First-principles data

Task: estimate the r2SCAN result for SrCa2Pd7Pt2 in R-3m.
Answer: small-sphere absorption in water over the 400–700 nm range 19 μm²/μm³ and small-sphere absorption in water over the 700–1350 nm range 4.9 μm²/μm³

Q: What does r2SCAN give for ZnPt4Ca2Ge3 in P-4m2?
A: The small-sphere absorption in water over the 400–700 nm range is 26 μm²/μm³ and the small-sphere absorption in water over the 700–1350 nm range is 6.1 μm²/μm³.

Q: What does r2SCAN give for AlNb2HfC2 in P63/mmc?
A: The small-sphere absorption in water over the 400–700 nm range is 11 μm²/μm³ and the small-sphere absorption in water over the 700–1350 nm range is 4.7 μm²/μm³.

Q: What does r2SCAN+rVV10 give for SiAs2Te4 in R-3m?
A: The small-sphere absorption in water over the 400–700 nm range is 6.1 μm²/μm³ and the small-sphere absorption in water over the 700–1350 nm range is 2.1 μm²/μm³.

Q: What does r2SCAN give for Zr2YN3 in I4/mmm?
A: The small-sphere absorption in water over the 400–700 nm range is 49 μm²/μm³ and the small-sphere absorption in water over the 700–1350 nm range is 2.6 μm²/μm³.

Q: What does r2SCAN+rVV10 give for Ba3IrCl2 in C2/m?
A: The small-sphere absorption in water over the 400–700 nm range is 11 μm²/μm³ and the small-sphere absorption in water over the 700–1350 nm range is 4.1 μm²/μm³.

Task: estimate the r2SCAN result for Al5Pt2Y in Immm.
Answer: small-sphere absorption in water over the 400–700 nm range 13 μm²/μm³ and small-sphere absorption in water over the 700–1350 nm range 4.8 μm²/μm³

Q: What does r2SCAN give for Al2AuLa8 in C2/m?
A: The small-sphere absorption in water over the 400–700 nm range is 15 μm²/μm³ and the small-sphere absorption in water over the 700–1350 nm range is 3.9 μm²/μm³.

Task: estimate the r2SCAN result for ZnNb4Ge in P4/mcc.
Answer: small-sphere absorption in water over the 400–700 nm range 13 μm²/μm³ and small-sphere absorption in water over the 700–1350 nm range 3.9 μm²/μm³

Task: estimate the r2SCAN result for FeWV in P4/nmm.
Answer: small-sphere absorption in water over the 400–700 nm range 8.7 μm²/μm³ and small-sphere absorption in water over the 700–1350 nm range 4.0 μm²/μm³

Q: What does r2SCAN give for Ru2GeSi in P4/mmm?
A: The small-sphere absorption in water over the 400–700 nm range is 11 μm²/μm³ and the small-sphere absorption in water over the 700–1350 nm range is 9.3 μm²/μm³.

Task: estimate the r2SCAN result for MoCrFe4 in F-43m.
Answer: small-sphere absorption in water over the 400–700 nm range 11 μm²/μm³ and small-sphere absorption in water over the 700–1350 nm range 2.8 μm²/μm³

Task: estimate the r2SCAN result for InAuAg6 in P-6m2.
Answer: small-sphere absorption in water over the 400–700 nm range 24 μm²/μm³ and small-sphere absorption in water over the 700–1350 nm range 1.4 μm²/μm³

Task: estimate the r2SCAN result for Pt2AuZn3 in P4/mmm.
Answer: small-sphere absorption in water over the 400–700 nm range 23 μm²/μm³ and small-sphere absorption in water over the 700–1350 nm range 3.4 μm²/μm³

Q: What does r2SCAN give for Sr3Ge3Si in C2/m?
A: The small-sphere absorption in water over the 400–700 nm range is 13 μm²/μm³ and the small-sphere absorption in water over the 700–1350 nm range is 5.4 μm²/μm³.

Q: What does r2SCAN give for Ir8Fe in I4/mmm?
A: The small-sphere absorption in water over the 400–700 nm range is 7.2 μm²/μm³ and the small-sphere absorption in water over the 700–1350 nm range is 1.9 μm²/μm³.